formula; space group; system; experiment; theory; result
tetragonal Mg₃BN₃; #123; interstitial As atom (Asᵢ); -; the study of a defect (r2SCAN, against HSE06's band edges, with one trapped carrier's self-interaction removed); "defect's formation energy in mid-gap, under the growth that favours it 4.41 eV; interstitial's formation energy in mid-gap, from its element 3.53 eV"
hexagonal TmFe₃Si₂ (101̄0); #191; -; -; DFT (r2SCAN); surface energy 2.1 J/m²
HgTe; P3221; -; HgTe (zincblende, F-43m): electronic permittivity = 14; DFT (r2SCAN); electronic permittivity by r2SCAN 14.58
Li8Mg48Sc7GaO64; I4/mmm; -; -; DFT (r2SCAN); net moment 0.0 μB per atom